Computed values

Calculations on the product complex of the gas-phase ligand exchange TiCpCl3 + BH3 → TiHCpCl2 + BH2Cl (S = 0) with ωB97X-D3(BJ) yield an entropy at 298 K and 1 bar relative to the separated reactants of -173.7 J/(mol K), a Ti-B distance (additional bond between the two reactants) of 2.33 Å, a Ti-B Mayer bond order (additional bond between the two reactants) of 0.47, a Ti-H distance (additional bond between the two reactants) of 1.85 Å, a Ti-H Mayer bond order (additional bond between the two reactants) of 0.36 and a total Hirshfeld charge on the first reactant's atoms of 0.13 e. Calculations on nitrogen-site silver in Mo$_{2}$N (I4$_{1}$/amd) (chemical potentials bounded by the elemental phases or spontaneous vacancy formation, competing compounds not considered) with optB86b-vdW on r2SCAN geometries (remark: not checked against measurements; the host's order may not be its lowest; the perfect host can distort, which makes this less sure) yield a solution energy (Mo-rich, Ag from bulk Ag) of 7.10 eV and a solution energy (N-rich, Ag from bulk Ag) of 7.60 eV. With RPBE//rev-vdW-DF2, we obtain for MoAl12 (Im-3, No. 204) a harmonic enthalpy of formation at 298 K of -0.112 eV/atom. Calculations on an O atom (bonded to 1 In, 1 Ga and 1 Zn; to 1 In, 1 Ga and 2 Zn without the defect; 1.77 Å from the defect) at interstitial H (charge +1; as a hydroxyl; nearest metals Ga at 2.4 Å, Zn at 2.5 Å, Zn at 2.6 Å, Zn at 2.8 Å and Ga at 2.9 Å) in amorphous indium gallium zinc oxide with an atomic ratio of In:Ga:Zn = 1:1:2 with LAK on r2SCAN geometries (remark: such values missed their lab check; a learned potential made the glass) yield a quadrupole coupling C_Q of ¹⁷O of 2.93 MHz. With DFT-r2SCAN, we obtain for an H atom (neighbours Zn at 1.71 Å (which has 4 O), Zn at 2.13 Å (4 O); nearest O at 2.48 and 2.51 Å) with the most spin in its sphere at interstitial H (charge 0; as H on metal; nearest metals Zn at 1.7 Å, Zn at 2.1 Å, Zn at 2.5 Å, Zn at 2.8 Å and Zn at 3.1 Å) in amorphous In-Zn mixed oxide with a molar In-to-Zn ratio of 1:3 (remark: a learned potential made the glass; the structure isn't a minimum in HSE06; this form is never the stable one in HSE06) a net s spin on the atom (in its PAW sphere) of 0.203 electrons. With HSE06-D3//r2SCAN+rVV10, we obtain for Sn(NMe2)4 adsorbed on bare Si0.5Ge0.5(100), with buckled dimers (p(2×2)) (non-dissociative adsorption, θ = 0.82 nm⁻²) (remark: the same calculation in r2SCAN+rVV10 missed its lab check; one random arrangement of the alloy; at best metastable, as a reacted form is lower in r2SCAN+rVV10) an adsorption energy (negative if bound) of -2.01 eV. Calculations on Mg_Zn substitutional defect at the 180° DW on (11-20) in wz-ZnO (armchair IDB, q = 0, 1 defect per 116 Å² of wall, rigid planar wall motion) with PBEsol on r2SCAN+rVV10 geometries (remark: not checked against measurements) yield a barrier for the wall to step through the defect (easier direction) of 0.960 eV, a barrier for the wall to step through the defect (harder direction) of 0.960 eV, a highest overall climb for the wall to pass the defect (easier direction) of 0.966 eV, a highest overall climb for the wall to pass the defect (harder direction) of 0.966 eV and a barrier for the same area of wall without the defect of 0.956 eV. With PBE0-D3(BJ)//ωB97X-D3(BJ), we obtain for the ligand redistribution SiHCl3(g) + SiH2I2(g) → SiHCl2I(g) + SiH2ClI(g) (remark: not checked against measurements) an activation enthalpy at 298 K (from separated reactants, singlet path) of 147.3 kJ/mol. Calculations on the reaction CH3C(N)NC(CH2)CH2O* + O* → CH3C(N)NC(CH2)CHO* + OH* on the Cu(111) surface with r2SCAN+rVV10//rev-vdW-DF2 (remark: the same calculation in rev-vdW-DF2 missed its lab check) yield an activation barrier from the separately adsorbed reactants of 1.30 eV. Calculations on CH2C(CH2)NCHC adsorbed at the Ni-terminated (100) face of δ-Ni2Si, with axes b < a < c with rev-vdW-DF2 (remark: this method missed its lab check; the surface itself rearranges) yield a formation energy (against CH4(g), NH3(g) and H2(g)) of 6.13 eV. With rev-vdW-DF2, we obtain for an ordered monolayer of the thiol C6HF5S (R-SH → RS* + H*, R = pentafluorophenyl, H* on a surface anion) on Al2O3(0001) (α phase, clean surface) (molecular coverage 2.04 nm⁻², 2 per periodic cell) (remark: a surface atom has sunk, which raises the work function, and another form may be as low) a mean number of bonds to the surface of 2 per molecule, a mean bond length from the molecule's F to the surface's Al of 2.02 Å and a mean bond length from the molecule's S to the surface's Al of 2.27 Å. With DFT-r2SCAN, we obtain for a Zn atom (bonded to 4 O; 2.91 Å from the defect) at an O vacancy holding one H (charge +1; as H on metal; the missing O was bonded to 1 Ga and 3 Zn; nearest metals Ga at 1.8 Å, Zn at 1.9 Å, Zn at 2.9 Å, Zn at 3.1 Å and Ga at 3.3 Å) in amorphous InGaZnO4 generated with a cooling rate of 3 K/ps (remark: such values missed their lab check; a learned potential made the glass; includes a lasting rearrangement of the glass; the sign means little, as η is near 1) a quadrupole coupling C_Q of ⁶⁷Zn of -23.4 MHz and a field-gradient asymmetry η of 0.93. With DFT-HSE06, we obtain for the Σ19 (331)[1-10] symmetric tilt grain boundary in diamond-cubic Ge (remark: not checked against measurements; may not be converged) a work of separation of 2.24 J/m². With transition-state theory on r2SCAN+rVV10, we obtain for MoCl5 adsorbed on a full inhibitor layer of 1-hexyne (bound by BuCCH → C6H9* + ½ H2; 5.9 per nm²) on clean Mo(110) (lateral cell area 1.54 nm², under 10 Pa of gas) (remark: not checked against measurements; the adsorbed precursor is ionized, so this holds only at about one per cell; with estimated vibrations) a log10 of the equilibrium fractional coverage by the intact molecule, ignoring reactions (400 °C) of -5.5. With rev-vdW-DF2 on r2SCAN+rVV10 geometries, we obtain for one NH3 molecule in hydrogenated amorphous silicon carbonitride (SiCN:H) with 21% H (modelled as Si46N32C26H28) (at one cell's lowest site, centred 0.46 Å from the nearest atom of the undisturbed glass, closest contact H to N 1.43 Å) (remark: not checked against measurements; the glass is a bond-switching model; bonds of the glass change; for the intact gas, which may also react with the glass; counted from a lower form of the glass) a solution energy (from the free gas, negative if bound) of -0.54 eV. With RPBE//rev-vdW-DF2, we obtain for the reaction RuH2(PF3)2* → RuH2(PF3)* + PF3* on Al-terminated RuAl(100) an activation barrier from the adsorbed reactant of 1.51 eV. With r2SCAN+rVV10, we obtain for wurtzite Al0.67Sc0.33N with Gd on 2.08% of the cation sites (stress-free, one quasi-random Al31Sc16GdN48 cell, uniform polarization reversal through the layered hexagonal structure) (remark: not checked against measurements) a switching barrier of 89.8 meV per formula unit and an energy of the reversed state relative to the start, with the dopants left in place of 5.8 meV per formula unit. Calculations on an O atom (neighbours Ga at 1.87 Å (which has 3 O), Ga at 1.95 Å (5 O), In at 2.12 Å (5 O); 2.69 Å from the defect) at interstitial H (charge -1; as H on metal; nearest metals Ga at 1.5 Å, In at 3.0 Å, In at 3.0 Å, Ga at 3.1 Å and Ga at 3.2 Å) in amorphous In-Ga oxide (In:Ga = 1:2) with DFT-r2SCAN (remark: such values missed their lab check; a learned potential made the glass; usually not the lowest form at this charge) yield a quadrupole coupling C_Q of ¹⁷O of -3.49 MHz and a field-gradient asymmetry η of 0.78. With DFT-HSE06, we obtain for F on O's site in amorphous In-Ga oxide (In:Ga = 3:1) (at an O site originally bonded to Ga at 1.81 Å, Ga at 1.99 Å, In at 2.10 Å, Fermi level at the conduction band minimum, against ½F2 and ½O2) (remark: a learned potential made the glass; not checked against measurements; one site in one model; includes a lasting rearrangement of the glass) a formation energy (charge -1) of 0.87 eV. With rev-vdW-DF2, we obtain for the decomposition of surface-bound NH3 to surface-bound NH2 and H on Ru(0001) with 9.8 coadsorbed CH per nm² (1.02 nm² surface supercell) (remark: this method missed its lab check on clean surfaces' barriers; the barrier may be too high, as the path starts above the reactants' lowest state; any barrier to entering the layer is left out) an energy of the transition state relative to the gas-phase reactant of 0.19 eV. Calculations on an O atom (bonded to 4 In at 2.12 to 2.40 Å) in In2O3 with an amorphous structure (melt-quench model no. 3, without defects) with LAK on r2SCAN geometries (remark: such values missed their lab check; a learned potential made the glass) yield a quadrupole coupling C_Q of ¹⁷O of -2.34 MHz. Calculations on the Σ29 (423)[11-2] symmetric tilt grain boundary in CsCl-type RhAl with DFT-r2SCAN yield a radius of the largest interstitial hole, to the nearest nucleus of 2.16 Å. With PBEsol ΔSCF on r2SCAN geometries, we obtain for F on O's site in alpha-quartz GeO2 (P3121) (charge +1, atom: Ge with 3 O at 1.71 to 1.72 Å and 1 F at 1.92 Å, 1.9 Å from the defect) (remark: such values missed their lab check) a core-level Ge 2p binding-energy shift (relative to the perfect crystal) of 1.52 eV. With LAK on r2SCAN geometries, we obtain for an O atom (bonded to 1 In and 2 Ga; 3.78 Å from the defect) at interstitial H (charge +1; as a hydroxyl; nearest metals In at 2.6 Å, Ga at 2.6 Å, In at 2.8 Å, In at 3.1 Å and In at 3.1 Å) in amorphous indium gallium zinc oxide with an atomic ratio of In:Ga:Zn = 3:2:1 (remark: such values missed their lab check; a learned potential made the glass; includes a lasting rearrangement of the glass; the sign means little, as η is near 1) a quadrupole coupling C_Q of ¹⁷O of -4.30 MHz. Calculations on wurtzite AlN with Ca on 16.7% of the cation sites and Hf on 16.7% of the cation sites ((0001) film at +2% biaxial strain, one quasi-random Al32Ca8Hf8N48 cell, single domain) with DFT-PBEsol (remark: not checked against measurements) yield an elastic constant C11 of 244 GPa, an elastic constant C12 of 117 GPa, an elastic constant C13 of 109 GPa, an elastic constant C33 of 168 GPa and an elastic constant C44 of 89 GPa. With DFT-PBEsol, we obtain for oxygen interstitial migration in face-centered cubic aluminum (path: the lowest for long-range travel) (remark: this method missed its lab check) a lowest principal value of the saddle's elastic dipole less the ground state's orientation average (positive if it expands the crystal) of -1.2 eV, a middle principal value of the saddle's elastic dipole less the ground state's orientation average (positive if it expands the crystal) of 1.7 eV and a highest principal value of the saddle's elastic dipole less the ground state's orientation average (positive if it expands the crystal) of 2.7 eV. Calculations on one HF molecule in amorphous SiO2 network averaging 1/6 OH group per Si atom (model stoichiometry Si36O75H6) (at the bottleneck of one simulation cell, within a ring of 13 Si and 13 O, centered 2.08 Å from the nearest atom of the unperturbed glass, shortest contact H···O 1.59 Å) with r2SCAN on r2SCAN+rVV10 geometries (remark: not checked against measurements; the glass is a bond-switching model) yield a barrier to permeation (highest point of the easiest path through the glass, relative to the free gas) of 0.10 eV and a barrier to diffusion (highest point of the easiest path through the glass, relative to the lowest site) of 0.63 eV. With RPBE//r2SCAN+rVV10, we obtain for the etch step (*O)3Si(OH) + FNO(g) → (*O)3SiF + OH(NO)(g) (FNO replacing OH) on OH-terminated a-SiO2, 4.1 OH/nm² (initial first coordination shell of one Si: four O neighbors at 1.59, 1.61, 1.64, 1.65 Å, in-plane cell area 1.45 nm²) (remark: r2SCAN+rVV10 missed its lab check on barriers; a lower path may exist; one patch of a glass that a learned potential made; one site of one small amorphous model; the saddle may be that of another motion; the surface is metastable, as it has a lower form) an activation barrier (from the adsorbed state) of 0.97 eV, a transition-state energy (relative to the separated reactants) of 0.83 eV, a reverse barrier (from the adsorbed products) of 1.16 eV and an overall barrier (largest rise from any state to a later one, desorption included) of 1.04 eV. Calculations on gaseous CF3Br⁺ (doublet, cation of: bromotrifluoromethane) with ωB97X-D3(BJ) (remark: a structure keeps a stray imaginary mode) yield a Hirshfeld charge on the C atom of 0.35 e, a Hirshfeld charge on each F atom of 0.04 e, a Hirshfeld charge on the Br atom of 0.51 e, a Hirshfeld spin population on the C atom of 0.00, a Hirshfeld spin population on each F atom of 0.00 and a Hirshfeld spin population on the Br atom of 0.99. With RPBE//rev-vdW-DF2, we obtain for the reaction CCHCHCO* + O* → CCCHCO* + OH* on the W(110) surface (remark: the barrier may be too low, as DFT didn't follow the whole path) an activation barrier from the separately adsorbed reactants of 2.27 eV. Calculations on the gas-phase dissociation AlMe(OMe) → Al(OMe) + CH3 with r2SCAN-D4//ωB97X-D3(BJ) (remark: not checked against measurements) yield a bond dissociation energy at 0 K of 1.48 eV. With LAK on r2SCAN geometries, we obtain for a Ga atom (neighbours O at 1.83, 1.88, 1.89 and 1.96 Å; nearest metal Ga at 2.94 Å; 1.82 Å from the defect) at an O vacancy (charge +1; the missing O was bonded to 1 In and 2 Ga; nearest metals Ga at 1.8 Å, Ga at 1.9 Å, In at 2.2 Å, Ga at 3.0 Å and Ga at 3.2 Å) in amorphous indium gallium zinc oxide with an atomic ratio of In:Ga:Zn = 1:4:1 (remark: not checked against measurements; a learned potential made the glass; the isotropic part lacks core polarization; this form is never the stable one in HSE06) an isotropic ⁶⁹Ga hyperfine coupling of 284 MHz, a principal ⁶⁹Ga hyperfine value (smallest in size) of 263 MHz, a principal ⁶⁹Ga hyperfine value (middle in size) of 265 MHz and a principal ⁶⁹Ga hyperfine value (largest in size) of 325 MHz.